bare TiN(100), reaction [C12H28NSi]* + Ru(EtCp)2 → EtCp* + [C12H28NSi]Ru(EtCp)* (Ru(EtCp)2 = bis(ethylcyclopentadienyl)ruthenium) at a full inhibitor layer of (dimethylamino)dimethyl(octyl)silane (bound by SiMe2(nOct)(NMe2) → SiC12H28N* + ½ H2; 1.1 per nm²), less one molecule per cell,, 1.78 nm² cell by rev-vdW-DF2//r2SCAN+rVV10 (remark: not checked against measurements; from a constrained structure, not a true saddle; its electronic state is in doubt) → transition-state energy referenced to the reactants at infinite separation 4.14 eV, barrier height measured from the adsorbed state 5.23 eV
Cu(110) (clean surface), reaction MoCl5 → MoCl4* + Cl* at a full inhibitor layer of (dimethylamino)trimethylsilane (bound by SiMe3(NMe2) → SiC5H14N* + ½ H2; 1.9 per nm²), 1.08 nm² cell, gas at 10 Pa by transition-state theory on rev-vdW-DF2//r2SCAN+rVV10 (remark: not checked against measurements; an unconfirmed saddle; the inhibitors move aside, over an unknown barrier; with estimated vibrations) → Arrhenius activation energy E_a with the adsorbed state as initial state, T = 400 °C 0.38 eV, common logarithm of the forward reaction rate coefficient (per second, from the adsorbed state) at 400 °C 10.4, log10(k_rev/s⁻¹) at 400 °C 8.1, log10 of the site-normalised forward rate (s⁻¹) at 400 °C, reverse step neglected 4.1
amorphous HfO₂ surface with an OH density of 6.7 nm⁻², reaction O-H* + ZrCp(NMe2)3 → O-Zr(C5H5)(NMe2)2* + HNMe2 (ZrCp(NMe2)3 = (cyclopentadienyl)tris(dimethylamido)zirconium) at a full inhibitor layer of (dimethylamino)trimethylsilane (bound by SiMe3(NMe2) + H* → SiC3H9* + C2H7N; 2.5 per nm²), 1.19 nm² cell by ωB97M-V//r2SCAN+rVV10 (remark: not checked against measurements; a surface atom is drawn up, over an unknown barrier; one patch of a glass that a learned potential made) → ΔE_rxn (separated reactants → adsorbed products) 0.12 eV
product state of O-H* + Mo(PhEt)2 → O-Mo(PhEt)(PhEt·H)* on a-Al₂O₃ at 7.2 OH nm⁻², reaction Mo(PhEt)(PhEt·H)* + H2 → Mo(PhEt·H)(H2)* + PhEt, 2.22 nm² cell, gas at 10 Pa by transition-state theory on optB88-vdW//r2SCAN+rVV10 (remark: not checked against measurements; a lower path may exist; one patch of a glass that a learned potential made; the adsorbed product is no minimum; the slab has a lower form; with estimated vibrations) → log10 of the net turnover frequency in s⁻¹ at 150 °C, neglecting competing reactions -18.1, log10 of the net turnover frequency in s⁻¹ at 250 °C, neglecting competing reactions -13.0, log10 of the net turnover frequency in s⁻¹ at 350 °C, neglecting competing reactions -9.6, log10 of the net turnover frequency in s⁻¹ at 450 °C, neglecting competing reactions -7.1